Computed values

When In3W (Fm-3m) is calculated with GGA-PBEsol (remark: doubtful: it includes the strain energy of another functional's geometry), the mixing energy relative to W and In in the Im-3m structure is 873.9 meV/atom.